Al4Sb3As (space group P-43m), P on Sb's site, an ordered alloy | r2SCAN+rVV10 | Bader charge of the P atom in charge state 0 -2.17 e